With DFT (LDA), we obtain for triclinic F8I3Sb (P-1, no. 2) a bulk modulus B of 26 GPa.
Calculations on rhombohedral BiNaO6SnTi (R3, no. 146) with DFT-PBEsol yield a bulk modulus B of 142 GPa.
With PBE+D3(BJ), we obtain for WMoO4 (Cm) a bulk modulus B of 106 GPa.
With MACE-MPA-0 (machine-learned potential), we obtain for β-lutetium pyrosilicate a bulk modulus B of 154 GPa.
Calculations on Cu2AlInSe4 (I-4) with DFT-PBE yield a bulk modulus B of 58 GPa.
Calculations on tetragonal LaOI (lanthanum oxyiodide) (P4/nmm, no. 129) with PBE+D3(BJ) yield a bulk modulus B of 32 GPa.
With PET-OMat-S (machine-learned potential), we obtain for monoclinic ordered In0.5Ga0.5Al2BP4 (Pm, no. 6) a bulk modulus B of 89 GPa.
With PET-OMat-S (machine-learned potential), we obtain for Fe6Sn3Si2Ge (P-6m2) a bulk modulus B of 115 GPa.
Calculations on Mg4I7Br (P3m1) with PET-OMAD-S+D3(BJ) (machine-learned potential) yield a bulk modulus B of 22 GPa.
Experiment gives BAs (F-43m) a bulk modulus of 148 GPa (cubic). With DFT-PBEsol, we obtain for zinc-blende boron arsenide a bulk modulus B of 141 GPa.
Calculations on rhombohedral C2NbSc (R-3m, no. 166) with DFT-PBE yield a bulk modulus B of 225 GPa.
Calculations on NaLiTaNbO6 (R3) with MACE-MPA-0+D3(BJ) (machine-learned potential) yield a bulk modulus B of 111 GPa.
With PET-OMat-S (machine-learned potential), we obtain for monoclinic B2CoNi (P2_1/m, no. 11) a bulk modulus B of 274 GPa.
With SevenNet-0 (machine-learned potential), we obtain for orthorhombic As2In3P (Imm2, no. 44) a bulk modulus B of 46 GPa.
With PET-OMat-S (machine-learned potential), we obtain for Ta3Nb3As5P (Cm) a bulk modulus B of 173 GPa.
With PET-OMat-S (machine-learned potential), we obtain for orthorhombic ordered Ga1.5Al0.5NP (Cmm2, no. 35) a bulk modulus B of 107 GPa.